Simulation summary

| crystal | system | theory | remark | ¹⁷O QCC (C_Q) [MHz] |
|---|---|---|---|---|
| amorphous form of InGaZnO4 | O atom (bonded to 3 In and 1 Ga at 1.90 to 2.29 Å), melt-quench model no. 5, without defects | r2SCAN with semicore states | such values missed their lab check; a learned potential made the glass | -3.20 |